DFT results

With r2SCAN+rVV10, we obtain for the etch step *Ti + *OH + HF(g) → *Ti-F + H2O(g) (HF turning OH into H2O, with its F going to Ti; once the site has reacted with 1 HF) on bare (001) face of tetragonal-phase SrTiO3, terminated by a TiO2 plane (A = 1.21 nm² per surface cell) a length of the new Ti-F bond in the product of 1.78 Å.